Computed values

Q: What does B3LYP-D4/C-PCM give for aqueous hydrolysis of the silicon–nitrogen bond by H2O in silicon nitride modeled as the Si(NH$_{2}$)$_{2}$(OH)-NHSiH$_{3}$ cluster (1 further explicit water, in pure water, associative path) (remark: this method missed its lab check; ωB97M-V's Si-N barriers are far below those from measured etch rates)?
A: The Gibbs free energy increase at 25 °C between the two points that define the ωB97M-V barrier is 79.1 kJ mol⁻¹.

Q: What does HSE06 on r2SCAN geometries give for an O atom (neighbours Zn at 1.93 Å (which has 4 O), Zn at 1.97 Å (4 O), Zn at 1.98 Å (4 O), Zn at 2.40 Å (4 O); 2.7 Å from the defect) at an O vacancy holding one H (charge +1; as H on metal; the missing O was bonded to 4 Zn; nearest metals Zn at 1.9 Å, Zn at 2.0 Å, Zn at 2.0 Å, Zn at 3.0 Å and Zn at 3.5 Å) in amorphous In-Zn oxide (In:Zn = 1:3) (remark: such values missed their lab check; a learned potential made the glass)?
A: The ¹⁷O quadrupolar coupling constant C_Q is 2.55 MHz and the electric-field-gradient (EFG) asymmetry η is 0.74.

Q: What does rev-vdW-DF2 give for the reaction hfac* → CF2C(O)CHC(CF3)O* + F* on Al/Cu-terminated η2-CuAl(001) (axes b < c < a) (hfac: hexafluoroacetylacetonate)?
A: The C-F bond length in the transition state (breaking bond) is 1.57 Å, the magnitude of the imaginary vibrational wavenumber at the saddle point, slab kept rigid is 49 cm-1, the total net Bader charge of the adsorbed species in the TS geometry is -2.51 e and the ZPE correction to the forward barrier is -0.03 eV.

Task: estimate the r2SCAN+rVV10 result for the band of the S-H stretch of hydrogen-bonded SH2 bonded to Zn (one mode per cell) at the reacting site before the step S-H* + SiMe3(NMe2) → S-SiMe3* + HNMe2 on cubic (zinc-blende) ZnS(110) with H$_{2}$S adsorbed two-thirds molecularly and one-third dissociatively as SH and H, at one molecule per surface Zn site (1.2 nm² cell).
Answer: average bond length for the stretching mode 1.375 Å, longitudinal interatomic force constant (Cartesian IFC) of the bond 18.5 eV/Å² and d(H···S) 2.25 Å

Task: estimate the ωB97X-D3(BJ) result for the ligand-exchange pathway from NiHCl + SiH$_{4}$ to NiH$_{2}$ + SiH$_{3}$Cl in the gas phase (remark: a ground state's spin is unsure).
Answer: ΔS$_{rxn}$ at 298 K and 1 bar 1.8 J/(mol K) and ΔZPE_rxn -3.5 kJ mol⁻¹

Q: What does r2SCAN+rVV10 on r2SCAN geometries give for interstitially incorporated W in amorphous LaAlO$_{3}$ (charge +4, Fermi level at mid-gap, mean over cells' lowest sites) (remark: not checked against measurements; a learned potential made the glass)?
A: The heat of solution relative to bulk W is 1.36 eV and the solution energy referenced to the isolated W atom is -6.99 eV.

Q: What does LAK on r2SCAN geometries give for an O atom (bonded to 3 In and 1 Zn; 3.30 Å from the defect) at an O vacancy holding one H (charge -1; as H on metal; the missing O was bonded to 2 In and 1 Zn; nearest metals In at 1.8 Å, In at 1.9 Å, Zn at 2.2 Å, Ga at 2.8 Å and Ga at 3.0 Å) in amorphous InGaZnO4 (remark: such values missed their lab check; a learned potential made the glass; the structure isn't a minimum in HSE06; it may ionize in a larger cell; metals trap two of the electrons, and in HSE06 such forms are almost never as stable as charge +1)?
A: The ¹⁷O quadrupolar coupling constant C_Q is 1.98 MHz.

Q: What does HSE06 ΔSCF on r2SCAN+rVV10 geometries give for an O atom (in C5H7O2; bonded to C, and to Ti of the surface; one of 2 alike) of reacted acetylacetone (enol) (split into C5H7O2 (on Ti) and H (on O)) on clean (110) face of TiO$_{2}$ in the rutile structure (coverage 0.87 per nm²) (remark: not checked against measurements; other products may be lower)?
A: The ΔBE(O 1s) relative to gas-phase acacH (O bonded to C) is 0.27 eV.

Task: estimate the HSE06 at r2SCAN's lattice result for the ($\mathrm{Ti_{Hf}}$–$\mathrm{H_{i}}$) defect complex in polar orthorhombic hafnia in #29 (charge +1, C1 symmetry, local vibrational mode: the highest of 3, mainly a stretch of O-H) (remark: rough, as the stretch pulls hard on its neighbours).
Answer: harm. freq. 3558 cm-1

Task: estimate the DFT-PBEsol result for random substitution of cobalt by nickel in cubic cobalt disilicide in #225 (25.1 per 100 lattice sites, or 75% of the Co sites).
Answer: shortest Co–Co distance 3.78 Å, d$_{min}$(Co–Ni) 3.76 Å, d$_{min}$(Co–Si) 2.27 Å, shortest Ni–Ni distance 3.76 Å, d$_{min}$(Ni–Si) 2.29 Å and shortest Si–Si distance 2.61 Å

Task: estimate the r2SCAN+rVV10//rev-vdW-DF2 result for the dissociation RuF5* → RuF4* + F* on the mixed Ru/Si-terminated RuSi(110) surface (CsCl structure) precovered with 7.2 CH3 per nm² (in-plane cell area 0.97 nm²) (remark: the same calculation in rev-vdW-DF2 missed its lab check on clean surfaces' barriers; the surface itself rearranges; the layer rearranges into a higher form than its reference, and a lower one may exist; the saddle has no imaginary mode on a rigid slab; the saddle is mainly another motion than the bond's breaking).
Answer: activation barrier relative to the adsorbed reactant 0.51 eV

Task: estimate the PBEsol ΔSCF on r2SCAN geometries result for the ($\mathrm{Hf_{Al}}$–$\mathrm{Si_{Al}}$) defect complex in α-aluminum oxide in #167 (charge 0, atom: O with 1 Si at 1.72 Å and 3 Al at 1.89 to 2.13 Å, 1.7 Å from the defect) (remark: such values missed their lab check).
Answer: O 1s core-level binding energy shift from the defect-free crystal 0.53 eV